Calculated properties

According to optB86b-vdW, an yttrium-for-magnesium substitution (Y_{Mg}) in cubic Mg2Ge (1 of 32 replaced) (remark: doubtful: it includes the strain energy of another functional's geometry) has a ΔE_sub of -0.31 eV. At the PET-OMat-S+D3(BJ) (machine-learned potential) level, a lanthanum-for-zirconium substitution (La_{Zr}) (site 1 of 3) in ordered Hf0.25Zr0.75S1.75Se0.25 (P3m1) (1 of 9 replaced) shows a ΔE_sub of 0.71 eV. According to PBEsol+U, DyAgCu4 intermetallic (F-43m) (remark: doubtful) has a near-Fermi-level density of states (DOS, window half-width ≈ 0.4 eV) of 0.998 states/eV per atom and a DOS spin polarization near E_F of -52.23 %. At the r²SCAN+D3(BJ) level, a tantalum-for-tungsten substitution (Ta_{W}) (next to 6 Se) in ordered W0.75Mo0.25S0.5Se1.5 (Cm) (1 of 6 replaced) shows a ΔE_sub of -0.69 eV.